| Compound | Symmetry | Functional | Result |
|---|---|---|---|
| CmPS3 | Pnma | r2SCAN+rVV10 | density 5.13 g/cm³; cohesive energy 4.52 eV/atom |
| Ti4Mn2InAl | P-4m2 | DFT (r2SCAN) | density 5.56 g/cm³; energy above competing phases 4 meV/atom; cohesive energy 4.21 eV/atom; states at Fermi level 0.08 per eV per atom |
| Ru3O4 | C2/m | DFT (r2SCAN) | density 8.07 g/cm³; energy above competing phases 324 meV/atom; cohesive energy 5.02 eV/atom |
| Be2Al6O11 | P21 | DFT (r2SCAN) | density 3.76 g/cm³; energy above competing phases 24 meV/atom; cohesive energy 6.41 eV/atom |